Simulation summary

Ti3CN2(001) (Cmcm, orthorhombic), t_film = 8.5 Å by DFT-PBEsol -> work function 3.2 eV
ZrAuGa(110) (Pnma, orthorhombic), t_film = 5.2 Å by HSEsol+SOC -> work function 4.4 eV
AuInBi(10-10) (P63mc, hexagonal), t_film = 7.8 Å by HSE12s (remark: doubtful) -> work function 4.1 eV
UCo (I213), (110) surface, 8.8 Å film by SOGGA -> work function 3.4 eV
Hf3TaFe4(110) (P4/mmm, tetragonal), t_film = 10.9 Å by DFT-PBEsol -> work function 4.4 eV
Hf2ZnIn(110) (P4/mmm, tetragonal), t_film = 8.5 Å by r2SCAN+SOC -> work function 4.0 eV
FePt2Ni (I-4m2), (100) surface, 5.6 Å film by DFT-HSE06 -> work function 4.7 eV
TaPdTe2 (P21/c, monoclinic), two-dimensional structure, N = 2 layers by rVV10 -> work function 4.5 eV
SrMgSn(010) (Pnma, orthorhombic), t_film = 4.9 Å by mBEEF -> work function 2.9 eV
HfNi2B2(100) (I4/mmm, tetragonal), t_film = 5.1 Å by DFT-PBEsol -> work function 4.5 eV
NdTe3 (Cmcm, orthorhombic), two-dimensional structure, 1-layer slab by LDA+U (remark: doubtful) -> work function 5.3 eV
Ti3Fe2Pd, thin film exposing the (110) face, roughly 8 angstroms thick, using the ordered phase's crystallographic axes, outermost iron atoms replaced by manganese by AM05 -> work function 4.0 eV
MgYAu4Zn2, thin film exposing the (11-20) face, roughly 9 Å in thickness, outermost Au sites occupied by Cu by DFT-HSE06 -> work function 3.7 eV
Mg4Sc5Al(110) (P4/mmm, tetragonal), t_film = 5.0 Å by HISS -> work function 3.7 eV
RhPt5, thin film exposing the (100) face, slab thickness of about 10 Å by optB88-vdW -> work function 5.7 eV
SrMgLaIn(110) (P4mm, tetragonal), t_film = 8.4 Å by r2SCAN+SOC -> work function 3.1 eV